Relaxed structures from a DFT study of the reaction O-H* + GeBr4 → O-GeBr3* + HBr (first ligand exchange) on hydroxylated monoclinic HfO2(-111), with 2.3 terminal OH and 2.3 bridging OH per nm²

They can include metastable forms, forms that only their symmetry keeps from distorting, and reference structures, such as a clean host or a free molecule. Many lattices were held, and may come from another functional. Learned potentials proposed many of the starting structures, and made any amorphous part.

A slab (4 Br, 1 Ge, 12 H, 36 Hf and 78 O atoms), relaxed in r2SCAN+rVV10 with the first 45 atoms held:
131
Lattice="11.8704 0 0 -4.9449 11.0328 0 0 0 27.5" pbc="T T F"
H 5.751 0.775 6.004
H 0.148 4.439 6
H 6.411 8.122 6.001
O 6.536 0.742 6.556
O 0.933 4.409 6.553
O 7.196 8.091 6.554
H 7.313 2.317 6.789
H 1.708 5.995 6.787
H -3.897 9.674 6.787
O 7.827 3.063 7.194
O 2.221 6.74 7.193
O -3.384 10.418 7.194
O 10.59 0.437 7.717
O 4.985 4.115 7.717
O -0.62 7.793 7.717
O 4.18 0.523 7.891
O -1.425 4.201 7.891
O 4.84 7.878 7.891
O 1.743 1.992 8.309
Hf 9.5 2.307 8.263
O 8.008 5.67 8.308
Hf 3.895 5.984 8.263
O 2.403 9.348 8.307
Hf -1.71 9.662 8.263
Hf 6.26 0.164 8.485
O 8.253 0.694 8.528
Hf 3.756 2.563 8.468
Hf 0.655 3.841 8.484
O 2.648 4.372 8.528
Hf -1.849 6.241 8.467
Hf 6.92 7.519 8.484
O -2.957 8.05 8.527
Hf 4.416 9.918 8.467
Hf 0.508 0.409 8.787
Hf 6.774 4.087 8.787
Hf 1.168 7.764 8.787
O 5.817 2.115 9.188
O 0.213 5.793 9.187
O 6.478 9.47 9.187
O -0.555 2.245 9.378
O 5.71 5.923 9.378
O 0.105 9.6 9.378
O 8.502 3.201 9.728
O 2.897 6.879 9.728
O -2.708 10.556 9.728
O 3.699 2.766 10.435
O -1.905 6.444 10.435
O 4.36 10.122 10.436
O 6.613 0.149 10.785
O 1.006 3.828 10.783
O 7.27 7.508 10.786
O 0.206 0.298 10.938
O 6.47 3.977 10.938
O 0.866 7.653 10.937
Hf 5.492 1.979 11.293
Hf -0.114 5.656 11.293
Hf 6.148 9.336 11.297
Hf -0.269 2.278 11.541
Hf 0.391 9.634 11.54
O 4.224 0.413 11.614
O -1.381 4.092 11.618
Hf 5.994 5.959 11.551
O 4.884 7.768 11.617
O 9.625 1.684 11.678
O 4.018 5.36 11.676
O -1.588 9.039 11.674
Hf 8.509 3.496 11.75
Hf 2.907 7.17 11.754
Hf -2.699 10.85 11.752
Hf 8.363 0.117 11.989
Hf 2.754 3.794 11.983
Hf -2.852 7.474 11.983
O 8.03 5.478 12.347
O 1.769 1.796 12.351
O 2.426 9.149 12.354
O 7.236 1.952 12.502
O 1.63 5.626 12.505
O -3.976 9.305 12.511
O 4.547 3.007 12.84
O -1.056 6.688 12.841
O 5.207 10.357 12.849
O -0.274 2.54 13.57
O 5.977 6.215 13.585
O 0.372 9.887 13.571
O 8.797 3.528 13.913
O 3.196 7.192 13.925
O -2.409 10.883 13.917
O 2.425 3.656 14.081
O -3.178 7.338 14.079
O 3.081 11.022 14.08
Hf 1.467 1.684 14.504
Hf 7.731 5.362 14.498
Hf 2.118 9.037 14.499
O 5.589 1.392 14.732
O -0.01 5.074 14.736
Hf 7.584 1.932 14.794
Hf 4.49 3.209 14.805
Hf 1.983 5.604 14.795
Hf -1.114 6.891 14.805
O 6.249 8.75 14.774
Hf -3.625 9.284 14.794
Hf 5.143 10.569 14.824
O 0.244 0.096 14.983
Hf -1.264 3.476 15.023
O 6.503 3.77 14.997
O 0.9 7.446 15.008
Hf -0.604 10.825 15.033
Hf 4.998 7.149 15.069
O 9.659 1.586 15.394
O 4.053 5.234 15.412
O -1.557 8.927 15.405
O 3.903 9.027 15.527
O 3.259 1.662 15.573
O -2.339 5.341 15.562
O 0.404 2.709 16.096
O 6.723 6.378 16.073
O 1.073 10.071 16.091
H 0.921 3.467 16.488
H 7.233 7.128 16.482
H 1.592 10.829 16.482
O 7.297 1.326 16.72
O 1.696 4.993 16.725
O 7.967 8.686 16.735
H 2.498 4.895 17.246
H 8.085 1.264 17.268
H -3.095 8.637 17.256
Br 5.573 10.866 17.909
Br 4.298 7.213 18.14
Ge 5.254 9.009 19.228
Br 7.224 8.345 20.143
Br 3.807 9.603 20.883

A slab (4 Br, 1 Ge, 12 H, 36 Hf and 78 O atoms), relaxed in r2SCAN+rVV10 with the first 45 atoms held:
131
Lattice="11.8704 0 0 -4.9449 11.0328 0 0 0 27.5" pbc="T T F"
H 5.751 0.775 6.004
H 0.148 4.439 6
H 6.411 8.122 6.001
O 6.536 0.742 6.556
O 0.933 4.409 6.553
O 7.196 8.091 6.554
H 7.313 2.317 6.789
H 1.708 5.995 6.787
H -3.897 9.674 6.787
O 7.827 3.063 7.194
O 2.221 6.74 7.193
O -3.384 10.418 7.194
O 10.59 0.437 7.717
O 4.985 4.115 7.717
O -0.62 7.793 7.717
O 4.18 0.523 7.891
O -1.425 4.201 7.891
O 4.84 7.878 7.891
O 1.743 1.992 8.309
Hf 9.5 2.307 8.263
O 8.008 5.67 8.308
Hf 3.895 5.984 8.263
O 2.403 9.348 8.307
Hf -1.71 9.662 8.263
Hf 6.26 0.164 8.485
O 8.253 0.694 8.528
Hf 3.756 2.563 8.468
Hf 0.655 3.841 8.484
O 2.648 4.372 8.528
Hf -1.849 6.241 8.467
Hf 6.92 7.519 8.484
O -2.957 8.05 8.527
Hf 4.416 9.918 8.467
Hf 0.508 0.409 8.787
Hf 6.774 4.087 8.787
Hf 1.168 7.764 8.787
O 5.817 2.115 9.188
O 0.213 5.793 9.187
O 6.478 9.47 9.187
O -0.555 2.245 9.378
O 5.71 5.923 9.378
O 0.105 9.6 9.378
O 8.502 3.201 9.728
O 2.897 6.879 9.728
O -2.708 10.556 9.728
O 3.71 2.787 10.427
O -1.909 6.454 10.434
O 4.373 10.134 10.443
O 6.621 0.145 10.795
O 1.006 3.843 10.771
O 7.283 7.527 10.803
O 0.2 0.289 10.946
O 6.47 3.979 10.94
O 0.863 7.661 10.944
Hf 5.497 1.978 11.29
Hf -0.112 5.657 11.278
Hf 6.155 9.337 11.295
Hf -0.27 2.286 11.532
O 4.22 0.415 11.551
O -1.389 4.085 11.584
Hf 5.996 5.969 11.551
O 4.88 7.771 11.566
Hf 0.375 9.646 11.589
O 9.632 1.659 11.708
O 4.034 5.375 11.712
O -1.602 9.039 11.692
Hf -2.691 10.872 11.736
Hf 8.511 3.478 11.752
Hf 2.904 7.19 11.757
Hf 8.352 0.101 12.001
Hf 2.76 3.809 11.963
Hf -2.85 7.47 12.007
O 1.764 1.827 12.302
O 8.026 5.459 12.343
O 2.41 9.16 12.366
O 7.229 1.941 12.51
O 1.633 5.644 12.495
O -3.972 9.321 12.576
O 4.539 2.979 12.832
O -1.078 6.644 12.827
O 5.192 10.252 12.892
O -0.266 2.581 13.552
O 6.033 6.357 13.585
O 0.364 9.946 13.617
O -2.338 10.963 13.832
O 8.817 3.507 13.912
O 3.219 7.237 13.92
O 2.435 3.685 14.046
O -3.219 7.317 14.109
O 3.086 11.028 14.095
Hf 1.495 1.732 14.453
Hf 7.762 5.348 14.472
Hf 2.082 9.067 14.509
O 0.016 5.04 14.748
Hf -3.517 9.39 14.736
O 0.239 0.147 14.81
O 5.562 1.393 14.839
Hf 7.558 1.916 14.806
Hf 4.498 3.232 14.796
Hf 2.006 5.621 14.777
Hf -1.102 6.834 14.783
Hf 5.176 10.59 14.838
O 6.507 3.777 14.912
Hf -1.251 3.452 15.037
O 0.915 7.433 14.996
Hf 5.01 7.178 15.085
O -1.505 8.798 15.165
O 6.412 8.805 15.208
Hf -0.717 10.832 15.19
O 4.082 5.285 15.348
O 9.675 1.553 15.421
O 3.929 9.039 15.533
O 3.242 1.762 15.57
O -2.344 5.303 15.578
O 0.431 2.683 16.089
O 6.677 6.228 16.118
O 1.048 10.055 16.14
O -2.6 10.422 16.436
H 0.958 3.443 16.468
H 1.566 10.801 16.535
O 1.746 4.962 16.696
H 7.199 6.823 16.668
H 1.91 0.149 16.843
O 7.335 1.374 16.758
H 2.557 4.874 17.205
H 8.161 1.33 17.25
Br 4.977 3.495 18.114
Br 4.296 7.306 18.078
Ge 5.355 5.518 19.104
Br 7.588 5.936 19.287
Br 4.472 5.416 21.204

A slab (4 Br, 1 Ge, 12 H, 36 Hf and 78 O atoms), relaxed in r2SCAN+rVV10 with the first 45 atoms held:
131
Lattice="11.8704 0 0 -4.9449 11.0328 0 0 0 27.5" pbc="T T F"
H 5.751 0.775 6.004
H 0.148 4.439 6
H 6.411 8.122 6.001
O 6.536 0.742 6.556
O 0.933 4.409 6.553
O 7.196 8.091 6.554
H 7.313 2.317 6.789
H 1.708 5.995 6.787
H -3.897 9.674 6.787
O 7.827 3.063 7.194
O 2.221 6.74 7.193
O -3.384 10.418 7.194
O 10.59 0.437 7.717
O 4.985 4.115 7.717
O -0.62 7.793 7.717
O 4.18 0.523 7.891
O -1.425 4.201 7.891
O 4.84 7.878 7.891
O 1.743 1.992 8.309
Hf 9.5 2.307 8.263
O 8.008 5.67 8.308
Hf 3.895 5.984 8.263
O 2.403 9.348 8.307
Hf -1.71 9.662 8.263
Hf 6.26 0.164 8.485
O 8.253 0.694 8.528
Hf 3.756 2.563 8.468
Hf 0.655 3.841 8.484
O 2.648 4.372 8.528
Hf -1.849 6.241 8.467
Hf 6.92 7.519 8.484
O -2.957 8.05 8.527
Hf 4.416 9.918 8.467
Hf 0.508 0.409 8.787
Hf 6.774 4.087 8.787
Hf 1.168 7.764 8.787
O 5.817 2.116 9.188
O 0.213 5.793 9.187
O 6.478 9.47 9.187
O -0.556 2.245 9.378
O 5.71 5.923 9.378
O 0.104 9.6 9.378
O 8.502 3.201 9.728
O 2.897 6.879 9.728
O -2.708 10.556 9.728
O 3.7 2.768 10.438
O -1.906 6.444 10.434
O 4.361 10.122 10.434
O 6.609 0.154 10.784
O 1.008 3.826 10.786
O 7.272 7.506 10.783
O 0.206 0.297 10.936
O 6.472 3.975 10.939
O 0.865 7.654 10.938
Hf 5.487 1.981 11.299
Hf -0.114 5.656 11.293
Hf 6.152 9.335 11.292
Hf -0.269 2.278 11.538
Hf 5.997 5.956 11.541
O 4.222 0.413 11.613
O -1.382 4.091 11.615
O 4.885 7.769 11.615
Hf 0.389 9.637 11.551
O 9.62 1.685 11.671
O 4.02 5.36 11.678
Hf 2.905 7.174 11.748
O -1.587 9.037 11.676
Hf 8.509 3.494 11.752
Hf -2.697 10.847 11.753
Hf 8.357 0.12 11.98
Hf 2.759 3.792 11.991
Hf -2.851 7.471 11.984
O 2.425 9.157 12.341
O 1.766 1.792 12.353
O 8.035 5.474 12.351
O 7.231 1.949 12.512
O 1.633 5.627 12.502
O -3.973 9.304 12.504
O -1.059 6.686 12.839
O 5.21 10.368 12.838
O 4.547 2.999 12.858
O -0.286 2.53 13.567
O 5.993 6.216 13.57
O 0.373 9.899 13.585
O 8.792 3.527 13.918
O 3.193 7.212 13.907
O -2.404 10.874 13.928
O 2.418 3.659 14.084
O -3.18 7.333 14.082
O 3.087 11.015 14.075
Hf 1.459 1.681 14.499
Hf 7.73 5.361 14.505
Hf 2.128 9.04 14.491
O -0.017 5.07 14.728
O 6.257 8.751 14.724
O 5.584 1.395 14.787
Hf 7.582 1.926 14.799
Hf 4.477 3.215 14.836
Hf 1.98 5.613 14.784
Hf -1.115 6.886 14.804
Hf -3.621 9.282 14.796
Hf 5.152 10.568 14.801
O 0.24 0.092 15.004
Hf -1.267 3.471 15.024
O 6.506 3.773 15.004
Hf 5 7.156 15.02
O 0.898 7.447 14.989
Hf -0.608 10.824 15.076
O 9.659 1.572 15.397
O 4.05 5.267 15.373
O -1.549 8.91 15.412
O 3.234 1.669 15.56
O -2.347 5.338 15.571
O 3.929 9.018 15.559
O 0.406 2.722 16.084
O 6.667 6.389 16.097
O 1.128 10.046 16.067
H 0.928 3.481 16.469
H 7.183 7.145 16.493
H 1.637 10.794 16.484
O 7.338 1.304 16.732
O 1.696 5.011 16.713
O 7.947 8.685 16.724
H 8.159 1.25 17.23
H 2.492 4.949 17.252
H -3.134 8.644 17.273
Br 4.951 3.433 17.938
Br -1.008 10.777 18.18
Ge 3.769 1.848 19.106
Br 1.59 2.436 19.25
Br 4.697 1.716 21.182

A slab (3 Br, 1 Ge, 11 H, 36 Hf and 78 O atoms), relaxed in r2SCAN+rVV10 with the first 45 atoms held:
129
Lattice="11.8704 0 0 -4.9449 11.0328 0 0 0 27.5" pbc="T T F"
H 5.751 0.775 6.004
H 0.148 4.439 6
H 6.411 8.122 6.001
O 6.536 0.742 6.556
O 0.933 4.409 6.553
O 7.196 8.091 6.554
H 7.313 2.317 6.789
H 1.708 5.995 6.787
H -3.897 9.674 6.787
O 7.827 3.063 7.194
O 2.221 6.74 7.193
O -3.384 10.418 7.194
O 10.59 0.437 7.717
O 4.985 4.115 7.717
O -0.62 7.793 7.717
O 4.18 0.523 7.891
O -1.425 4.201 7.891
O 4.84 7.878 7.891
O 1.743 1.992 8.309
Hf 9.5 2.307 8.263
O 8.008 5.67 8.308
Hf 3.895 5.984 8.263
O 2.403 9.348 8.307
Hf -1.71 9.662 8.263
Hf 6.26 0.164 8.485
O 8.253 0.694 8.528
Hf 3.756 2.563 8.468
Hf 0.655 3.841 8.484
O 2.648 4.372 8.528
Hf -1.849 6.241 8.467
Hf 6.92 7.519 8.484
O -2.957 8.05 8.527
Hf 4.416 9.918 8.467
Hf 0.508 0.409 8.787
Hf 6.774 4.087 8.787
Hf 1.168 7.764 8.787
O 5.817 2.115 9.188
O 0.213 5.793 9.187
O 6.478 9.47 9.187
O -0.555 2.245 9.378
O 5.71 5.923 9.378
O 0.105 9.6 9.378
O 8.502 3.201 9.728
O 2.897 6.879 9.728
O -2.708 10.556 9.728
O 3.696 2.757 10.432
O -1.907 6.445 10.436
O 4.36 10.121 10.435
O 6.604 0.145 10.785
O 1.005 3.822 10.782
O 7.278 7.509 10.791
O 0.209 0.293 10.939
O 6.474 3.981 10.937
O 0.864 7.659 10.94
Hf 5.493 1.977 11.289
Hf -0.117 5.658 11.298
Hf 6.151 9.335 11.292
Hf -0.269 2.275 11.537
Hf 5.997 5.962 11.539
O 4.225 0.412 11.629
O -1.381 4.086 11.611
O 4.884 7.773 11.606
Hf 0.384 9.635 11.576
O 9.624 1.68 11.667
O 4.02 5.368 11.668
Hf 2.902 7.18 11.747
O -1.591 9.033 11.678
Hf 8.511 3.491 11.751
Hf -2.691 10.845 11.755
Hf 8.356 0.121 11.978
Hf 2.756 3.804 11.967
Hf -2.835 7.46 11.998
O 1.774 1.783 12.356
O 8.037 5.475 12.359
O 2.412 9.164 12.354
O 7.23 1.945 12.494
O 1.633 5.635 12.488
O -3.974 9.305 12.519
O 4.556 3.023 12.823
O 5.205 10.359 12.842
O -1.056 6.663 12.853
O -0.281 2.53 13.564
O 5.992 6.234 13.569
O 0.322 9.861 13.625
O 8.793 3.495 13.9
O 3.21 7.204 13.901
O 2.419 3.683 14.045
O -2.384 10.852 13.96
O -3.136 7.353 14.108
O 3.085 11.023 14.074
Hf 1.465 1.692 14.495
Hf 7.728 5.35 14.494
Hf 2.112 9.041 14.493
O 5.591 1.412 14.748
O -0.01 5.053 14.74
O 6.251 8.759 14.746
Hf 7.591 1.928 14.804
Hf 4.492 3.254 14.779
Hf 1.99 5.609 14.778
Hf -3.66 9.298 14.759
Hf 5.133 10.573 14.807
Hf -1.093 6.826 14.856
O 0.908 7.436 14.932
O 0.233 0.1 14.987
Hf -1.27 3.446 15.03
O 6.51 3.779 14.986
Hf 4.995 7.154 15.032
Hf -0.59 10.902 15.132
O 9.662 1.564 15.403
O 4.058 5.263 15.388
O 3.26 1.748 15.5
O -2.362 5.275 15.526
O -1.586 8.923 15.61
O 3.924 9.014 15.554
O 0.423 2.711 16.077
O 6.678 6.382 16.084
O 1.149 10.067 16.06
H 0.938 3.464 16.48
H 7.191 7.096 16.53
H 1.646 10.784 16.53
O 7.309 1.367 16.733
O 1.71 4.997 16.7
O -3.823 8.688 16.723
H 8.075 1.364 17.315
H 2.484 4.965 17.27
Ge -2.274 8.743 17.538
Br -0.718 6.952 17.735
Br -1.34 10.916 17.897
Br -3.094 8.529 19.744

A slab (3 Br, 1 Ge, 11 H, 36 Hf and 78 O atoms), relaxed in r2SCAN+rVV10 with the first 45 atoms held:
129
Lattice="11.8704 0 0 -4.9449 11.0328 0 0 0 27.5" pbc="T T F"
H 5.751 0.775 6.004
H 0.148 4.439 6
H 6.411 8.122 6.001
O 6.536 0.742 6.556
O 0.933 4.409 6.553
O 7.196 8.091 6.554
H 7.313 2.317 6.789
H 1.708 5.995 6.787
H -3.897 9.674 6.787
O 7.827 3.063 7.194
O 2.221 6.74 7.193
O -3.384 10.418 7.194
O 10.59 0.437 7.717
O 4.985 4.115 7.717
O -0.62 7.793 7.717
O 4.18 0.523 7.891
O -1.425 4.201 7.891
O 4.84 7.878 7.891
O 1.743 1.992 8.309
Hf 9.5 2.307 8.263
O 8.008 5.67 8.308
Hf 3.895 5.984 8.263
O 2.403 9.348 8.307
Hf -1.71 9.662 8.263
Hf 6.26 0.164 8.485
O 8.253 0.694 8.528
Hf 3.756 2.563 8.468
Hf 0.655 3.841 8.484
O 2.648 4.372 8.528
Hf -1.849 6.241 8.467
Hf 6.92 7.519 8.484
O -2.957 8.05 8.527
Hf 4.416 9.918 8.467
Hf 0.508 0.409 8.787
Hf 6.774 4.087 8.787
Hf 1.168 7.764 8.787
O 5.817 2.115 9.188
O 0.213 5.793 9.187
O 6.478 9.47 9.187
O -0.555 2.245 9.378
O 5.71 5.923 9.378
O 0.105 9.6 9.378
O 8.502 3.201 9.728
O 2.897 6.879 9.728
O -2.708 10.556 9.728
O 3.696 2.76 10.433
O -1.906 6.445 10.437
O 4.359 10.122 10.433
O 6.603 0.146 10.785
O 1.008 3.821 10.784
O 7.279 7.509 10.791
O 0.209 0.293 10.938
O 6.475 3.982 10.938
O 0.864 7.66 10.94
Hf 5.491 1.978 11.289
Hf -0.115 5.657 11.298
Hf 6.15 9.334 11.291
Hf -0.268 2.274 11.535
Hf 5.998 5.964 11.538
O 4.226 0.41 11.632
O -1.379 4.085 11.609
O 4.881 7.774 11.601
Hf 0.385 9.635 11.576
O 9.625 1.68 11.666
Hf 8.512 3.491 11.75
O 4.021 5.37 11.676
Hf 2.9 7.181 11.748
O -1.59 9.03 11.675
Hf -2.69 10.841 11.752
Hf 8.356 0.122 11.977
Hf 2.755 3.806 11.975
Hf -2.835 7.458 11.999
O 1.777 1.78 12.354
O 8.043 5.474 12.359
O 2.41 9.167 12.354
O 7.231 1.945 12.493
O 1.633 5.636 12.489
O -3.975 9.304 12.515
O 4.551 3.018 12.825
O 5.203 10.361 12.84
O -1.053 6.66 12.857
O -0.277 2.532 13.563
O 6.013 6.26 13.561
O 0.315 9.847 13.631
O 8.801 3.493 13.897
O 3.202 7.218 13.905
O -2.381 10.842 13.959
O 2.405 3.676 14.059
O -3.125 7.361 14.113
O 3.087 11.023 14.074
Hf 1.474 1.685 14.485
Hf 7.728 5.351 14.492
Hf 2.112 9.04 14.497
O 5.6 1.405 14.748
O 6.248 8.762 14.734
Hf 7.596 1.928 14.804
Hf 4.494 3.25 14.782
O -0.008 5.054 14.761
Hf 2.007 5.612 14.796
Hf -3.668 9.302 14.755
Hf 5.132 10.573 14.805
Hf -1.089 6.822 14.858
O 0.23 0.104 14.977
Hf -1.269 3.445 15.024
O 6.518 3.776 14.977
Hf 4.994 7.154 15.029
O 0.905 7.434 14.957
Hf -0.583 10.904 15.135
O 4.092 5.248 15.3
O 9.668 1.566 15.406
O 3.262 1.735 15.494
O -2.363 5.271 15.522
O 3.927 9.017 15.556
O -1.591 8.929 15.651
O 0.437 2.708 16.083
O 6.679 6.384 16.082
O 1.153 10.068 16.064
H 0.988 3.413 16.49
H 7.184 7.093 16.539
H 1.651 10.785 16.533
O 7.315 1.366 16.732
O 1.877 5.139 16.741
O -3.851 8.734 16.726
H 8.078 1.365 17.317
H 1.192 5.477 17.324
Ge -2.299 8.807 17.531
Br -0.83 6.919 17.789
Br -1.303 10.945 17.911
Br -3.116 8.615 19.741

A slab (3 Br, 1 Ge, 11 H, 36 Hf and 78 O atoms), relaxed in r2SCAN+rVV10 with the first 45 atoms held:
129
Lattice="11.8704 0 0 -4.9449 11.0328 0 0 0 27.5" pbc="T T F"
H 5.751 0.775 6.004
H 0.148 4.439 6
H 6.411 8.122 6.001
O 6.536 0.742 6.556
O 0.933 4.409 6.553
O 7.196 8.091 6.554
H 7.313 2.317 6.789
H 1.708 5.995 6.787
H -3.897 9.674 6.787
O 7.827 3.063 7.194
O 2.221 6.74 7.193
O -3.384 10.418 7.194
O 10.59 0.437 7.717
O 4.985 4.115 7.717
O -0.62 7.793 7.717
O 4.18 0.523 7.891
O -1.425 4.201 7.891
O 4.84 7.878 7.891
O 1.743 1.992 8.309
Hf 9.5 2.307 8.263
O 8.008 5.67 8.308
Hf 3.895 5.984 8.263
O 2.403 9.348 8.307
Hf -1.71 9.662 8.263
Hf 6.26 0.164 8.485
O 8.253 0.694 8.528
Hf 3.756 2.563 8.468
Hf 0.655 3.841 8.484
O 2.648 4.372 8.528
Hf -1.849 6.241 8.467
Hf 6.92 7.519 8.484
O -2.957 8.05 8.527
Hf 4.416 9.918 8.467
Hf 0.508 0.409 8.787
Hf 6.774 4.087 8.787
Hf 1.168 7.764 8.787
O 5.817 2.115 9.188
O 0.213 5.793 9.187
O 6.478 9.47 9.187
O -0.555 2.245 9.378
O 5.71 5.923 9.378
O 0.105 9.6 9.378
O 8.502 3.201 9.728
O 2.897 6.879 9.728
O -2.708 10.556 9.728
O 3.701 2.766 10.434
O -1.907 6.447 10.435
O 4.361 10.123 10.44
O 6.615 0.149 10.787
O 1.004 3.828 10.78
O 7.27 7.514 10.79
O 0.207 0.295 10.94
O 6.472 3.975 10.938
O 0.864 7.655 10.937
Hf 5.495 1.978 11.293
Hf -0.115 5.656 11.293
Hf 6.143 9.341 11.306
Hf -0.269 2.278 11.542
Hf 5.996 5.957 11.541
Hf 0.392 9.636 11.546
O 4.224 0.415 11.606
O -1.381 4.09 11.614
O 4.884 7.769 11.623
O 9.625 1.681 11.676
O 4.018 5.363 11.671
O -1.59 9.04 11.68
Hf -2.695 10.857 11.748
Hf 8.511 3.491 11.751
Hf 2.902 7.173 11.751
Hf 8.366 0.113 12.002
Hf 2.753 3.797 11.979
Hf -2.85 7.468 11.984
O 1.768 1.801 12.346
O 8.033 5.474 12.345
O 2.424 9.151 12.355
O 7.239 1.946 12.508
O 1.627 5.627 12.496
O -3.971 9.308 12.523
O 4.55 3.011 12.835
O -1.066 6.682 12.844
O 5.21 10.362 12.866
O -0.277 2.537 13.571
O 5.986 6.204 13.572
O 0.38 9.908 13.574
O 8.794 3.533 13.912
O 3.183 7.194 13.909
O -2.412 10.896 13.912
O 2.422 3.664 14.071
O -3.2 7.325 14.09
O 3.083 11.006 14.098
Hf 1.466 1.694 14.503
Hf 7.733 5.352 14.498
Hf 2.115 9.037 14.505
O 5.591 1.395 14.735
O -0.017 5.071 14.73
O 6.253 8.745 14.745
Hf -3.612 9.294 14.746
Hf 7.586 1.929 14.798
Hf 4.492 3.22 14.798
Hf 1.976 5.605 14.795
Hf -1.121 6.888 14.811
Hf 5.145 10.563 14.858
O 0.256 0.086 15
Hf -1.265 3.471 15.03
O 6.505 3.771 15.001
Hf 4.991 7.147 15.02
O 0.892 7.448 15
Hf -0.606 10.833 15.046
O -1.561 8.921 15.336
O 9.655 1.585 15.377
O 4.051 5.251 15.395
O 3.266 1.684 15.545
O -2.349 5.335 15.568
O 3.905 8.988 15.551
O 0.411 2.715 16.087
O 6.665 6.371 16.097
O 1.068 10.068 16.095
H 0.928 3.466 16.494
H 7.191 7.075 16.53
H 1.586 10.815 16.503
O 7.302 1.334 16.725
O 1.692 4.998 16.718
O -3.859 8.761 16.755
H 8.078 1.322 17.293
H 2.476 4.964 17.273
Br 5.577 10.643 17.976
Ge -4.178 9.663 18.163
Br 2.327 0.288 18.41
Br 7.636 8.33 20.007

A slab (3 Br, 1 Ge, 11 H, 36 Hf and 78 O atoms), relaxed in r2SCAN+rVV10 with the first 45 atoms held:
129
Lattice="11.8704 0 0 -4.9449 11.0328 0 0 0 27.5" pbc="T T F"
H 5.751 0.775 6.004
H 0.148 4.439 6
H 6.411 8.122 6.001
O 6.536 0.742 6.556
O 0.933 4.409 6.553
O 7.196 8.091 6.554
H 7.313 2.317 6.789
H 1.708 5.995 6.787
H -3.897 9.674 6.787
O 7.827 3.063 7.194
O 2.221 6.74 7.193
O -3.384 10.418 7.194
O 10.59 0.437 7.717
O 4.985 4.115 7.717
O -0.62 7.793 7.717
O 4.18 0.523 7.891
O -1.425 4.201 7.891
O 4.84 7.878 7.891
O 1.743 1.992 8.309
Hf 9.5 2.307 8.263
O 8.008 5.67 8.308
Hf 3.895 5.984 8.263
O 2.403 9.348 8.307
Hf -1.71 9.662 8.263
Hf 6.26 0.164 8.485
O 8.253 0.694 8.528
Hf 3.756 2.563 8.468
Hf 0.655 3.841 8.484
O 2.648 4.372 8.528
Hf -1.849 6.241 8.467
Hf 6.92 7.519 8.484
O -2.957 8.05 8.527
Hf 4.416 9.918 8.467
Hf 0.508 0.409 8.787
Hf 6.774 4.087 8.787
Hf 1.168 7.764 8.787
O 5.817 2.116 9.188
O 0.213 5.793 9.187
O 6.478 9.47 9.187
O -0.556 2.245 9.378
O 5.71 5.923 9.378
O 0.104 9.6 9.378
O 8.502 3.201 9.728
O 2.897 6.879 9.728
O -2.708 10.556 9.728
O 3.7 2.765 10.433
O -1.907 6.446 10.434
O 4.361 10.123 10.44
O 6.615 0.149 10.787
O 1.004 3.828 10.779
O 7.27 7.514 10.79
O 0.208 0.295 10.94
O 6.472 3.974 10.937
O 0.864 7.655 10.937
Hf 5.495 1.978 11.293
Hf -0.115 5.655 11.293
Hf 6.143 9.341 11.305
Hf -0.269 2.278 11.542
Hf 5.996 5.957 11.54
Hf 0.392 9.636 11.546
O 4.224 0.415 11.606
O -1.381 4.09 11.614
O 4.884 7.77 11.623
O 9.624 1.681 11.675
O 4.018 5.363 11.671
O -1.59 9.04 11.681
Hf -2.694 10.858 11.746
Hf 8.511 3.491 11.751
Hf 2.902 7.173 11.751
Hf 8.366 0.113 12.002
Hf 2.754 3.798 11.978
Hf -2.85 7.467 11.982
O 1.768 1.801 12.345
O 8.033 5.474 12.344
O 2.424 9.152 12.355
O 7.239 1.945 12.508
O 1.628 5.628 12.496
O -3.97 9.308 12.521
O 4.55 3.012 12.834
O -1.065 6.682 12.843
O 5.211 10.363 12.866
O -0.278 2.535 13.571
O 5.985 6.202 13.571
O 0.381 9.91 13.575
O 8.795 3.532 13.912
O 3.184 7.195 13.909
O -2.41 10.897 13.91
O 2.422 3.665 14.07
O -3.199 7.323 14.087
O 3.085 11.006 14.098
Hf 1.467 1.694 14.502
Hf 7.733 5.351 14.497
Hf 2.115 9.037 14.506
O 5.592 1.394 14.736
O -0.016 5.07 14.727
O 6.253 8.744 14.74
Hf -3.611 9.292 14.738
Hf 7.586 1.928 14.799
Hf 4.493 3.221 14.797
Hf 1.976 5.605 14.794
Hf -1.121 6.888 14.809
Hf 5.146 10.563 14.857
O 0.259 0.084 15.001
Hf -1.265 3.471 15.03
O 6.506 3.77 15.001
Hf 4.992 7.147 15.019
O 0.892 7.448 14.999
Hf -0.606 10.833 15.047
O -1.561 8.922 15.332
O 9.655 1.584 15.379
O 4.051 5.251 15.393
O 3.267 1.687 15.542
O -2.349 5.334 15.568
O 3.907 8.99 15.552
O 0.412 2.715 16.086
O 6.665 6.37 16.095
O 1.068 10.068 16.096
H 0.928 3.467 16.493
H 7.19 7.077 16.524
H 1.586 10.815 16.504
O 7.302 1.331 16.726
O 1.69 4.997 16.716
O -3.86 8.734 16.742
H 8.08 1.316 17.292
H 2.471 4.963 17.276
Br 5.62 10.657 17.982
Ge -4.146 9.651 18.146
Br 2.387 0.257 18.356
Br 7.686 8.334 20.002
